Computed values

AgBC4N4 in P-43m, No. 215, uniaxial strain ε = -0.8% along [001] | DD-r2SCANH | calculated lowest direct band-gap energy E_dir: 8.609 eV
Ge4HfMn3Ti in Fmm2, No. 42 | GGA-PBEsol | E_form: -0.40 eV per atom